With DFT-LDA, we obtain for Sn₂InPd₉ (P-3m1) (remark: doubtful: it includes the strain energy of another functional's geometry) an E_form of -0.49 eV per atom. Calculations on In₂LaNaBr₆ (R3) with r²SCAN yield an E_form of -1.66 eV per atom. With DFT-LDA, we obtain for Ga₂VTi₃N₂ (P3m1) (remark: doubtful: it includes the strain energy of another functional's geometry) an E_form of -1.33 eV per atom. With r²SCAN, we obtain for InYSe₂ (R3m) an E_form of -1.50 eV per atom. Calculations on HfRb₂IBr₅ (I4mm) with MS1 yield an E_form of -1.72 eV per atom. With GGA-PBEsol, we obtain for Al5PAs4 (R3m) an E_form of -0.46 eV per atom. With HSE, we obtain for ZnNi₄Yb (F-43m) (remark: doubtful) an E_form of -0.13 eV per atom. Calculations on BaTe (barium monotelluride) (P6₃/mmc) with GGA-PBEsol yield an E_form of -1.73 eV per atom. Experiment gives BaTe (Fm-3m) a formation enthalpy of -269.6 kJ/mol, or -1.397 eV/atom. Calculations on CaFe2Al3 (P4/mmm) with r²SCAN+rVV10 (remark: doubtful: it includes the strain energy of another functional's geometry) yield an E_form of -0.15 eV per atom. With HSE, we obtain for Mn₃Al₂Hf (P4/mmm) an E_form of -0.10 eV per atom. Calculations on KSrSb (P4/nmm) with r²SCAN yield an E_form of -0.94 eV per atom. Calculations on Nb2CSe2 (R-3m) with rVV10 yield an E_form of -0.76 eV per atom. With HSE, we obtain for HgCs₂Te₂ (I4/mmm) an E_form of -0.90 eV per atom. Calculations on ordered Al₀.₅In₀.₅Se₂ (C2/m) with rVV10 yield an E_form of -0.45 eV per atom. Calculations on GeBi₂Se₄ (R-3m) with r²SCAN+rVV10 yield an E_form of -0.35 eV per atom. With DFT-LDA, we obtain for CdZn3O4 (R3m) (remark: doubtful: it includes the strain energy of another functional's geometry) an E_form of -1.59 eV per atom. With r²SCAN-L, we obtain for Ga₃NiPt₂Y₃ (P-62m) (remark: doubtful: it includes the strain energy of another functional's geometry) an E_form of -0.96 eV per atom. Calculations on TaTi3CN3 (P4mm) with GGA-PBEsol yield an E_form of -1.53 eV per atom. With optB86b-vdW, we obtain for GaV₂C (R-3m) an E_form of -0.51 eV per atom. With WC, we obtain for Ag₂La₂Ca₂SeS₅ (Cm) (remark: doubtful: it includes the strain energy of another functional's geometry) an E_form of -1.65 eV per atom. Calculations on Cd₃SbBrCl₂ (Pm) with GGA-PBEsol yield an E_form of -0.64 eV per atom. Calculations on SnCuIr₂ (Fm-3m) with MS0 yield an E_form of 0.02 eV per atom. Calculations on TiTaAl2 (P2/m) with r²SCAN (remark: doubtful: it includes the strain energy of another functional's geometry) yield an E_form of -0.15 eV per atom. Calculations on GeSiC (Imm2) with rMS-RPBEl yield an E_form of 0.41 eV per atom.